DFT results

[r2SCAN] Mn3Co (Pm-3m), on the lattice of Mn3Ir: average distance from each atom to its closest neighbor = 2.766 Å, average Co-site bond length (12 nearest neighbors) = 2.766 Å
[r2SCAN] V3Mo2 (R-3m, #166), -0.75% uniaxial strain along [0001]: cell volume per atom = 14.1 A^3/atom
[PBEsol] ordered NaBr0.75Cl0.25 (Amm2, #38): enthalpy of formation = -1.62 eV atom⁻¹
[PBEsol] BeGeSb2 (I-42d, #122): bulk modulus B = 58 GPa
[PBEsol] TiIrCoAl (F-43m, #216): enthalpy of formation = -0.81 eV atom⁻¹
[PET-MAD-S 1.6 (machine-learned potential)] CdHg3Se3Te (R3m, #160): enthalpy of formation = -0.36 eV atom⁻¹
[r2SCAN] CsKPdCl4 (Pmmm, #47), -1.5% biaxial strain in the (001) plane: calculated direct gap Eg,dir = 1.862 eV
[PBEsol] ScIn3O6 (P-6m2, #187): cell volume per atom = 13.1 A^3/atom